Computed values

Q: What does r²SCAN give for Ca$_3$Ge (No. 63)?
A: The minimum calcium–germanium bond distance d$_{min}$ is 3.09 Å.

Task: estimate the r²SCAN result for Pd2ScF8 (C2/m).
Answer: density of states at the Fermi level 0.10 per eV per atom